Calculated properties

DFT (PBEsol) run on polar orthorhombic (Pca21) HfO2 with Gd on 12.5% of the cation sites and F on 6.25% of the anion sites, stress-free, one quasi-random Hf28Gd4O60F4 cell, single domain, axis 1 the long one and 3 along the polarization as counted from fluorite (remark: not checked against measurements) finished: piezoelectric constant d33 = -2.1 pm/V, piezoelectric constant d31 = -1.5 pm/V, piezoelectric constant d32 = -1.7 pm/V, piezoelectric constant d15 = -1.6 pm/V, piezoelectric constant d24 = 8.4 pm/V, piezoelectric constant d33,f of a clamped film (along c) = -3.18 pm/V
DFT (PBEsol) run on w-Al0.67Sc0.33N with 8.33% As on the anion sublattice, unstressed single-domain crystal, disorder represented by a single Al32Sc16N44As4 quasirandom cell (remark: the same calculation in r2SCAN+rVV10 missed its lab check) finished: piezoelectric constant d33 = 12.4 pm/V, piezoelectric constant d31 = -4.8 pm/V, piezoelectric constant d15 = -3.2 pm/V, piezoelectric constant d33,f of a clamped film (along c) = 7.83 pm/V
HSE06 hybrid DFT run on V,N-codoped polar orthorhombic HfO2 (Pca2₁) with V on 12.5% of cation sites and N on 6.25% of anion sites, mechanically free, single Hf28V4O60N4 SQS, monodomain, long axis as 1, polarization as 3, sign of P taken from the fluorite reference (remark: not checked against measurements) finished: piezoelectric constant d33 = -6.5 pm/V, piezoelectric constant d31 = -19.0 pm/V, piezoelectric constant d32 = 4.3 pm/V, piezoelectric constant d15 = -19.4 pm/V, piezoelectric constant d24 = 3.8 pm/V, piezoelectric constant d33,f of a clamped film (along c) = -6.61 pm/V
DFT-LDA run on cation-codoped polar orthorhombic Hf0.5Zr0.5O2 containing Ca (3.12% of cation sites) and Ta (6.25% of cation sites), mechanically free, single Zr15Hf14Ta2CaO64 SQS, monodomain, long axis as 1, polarization as 3, sign of P taken from the fluorite reference (remark: not checked against measurements) finished: piezoelectric constant d33 = -2.9 pm/V, piezoelectric constant d31 = -1.2 pm/V, piezoelectric constant d32 = -2.3 pm/V, piezoelectric constant d15 = -1.5 pm/V, piezoelectric constant d24 = 8.7 pm/V, piezoelectric constant d33,f of a clamped film (along c) = -4.15 pm/V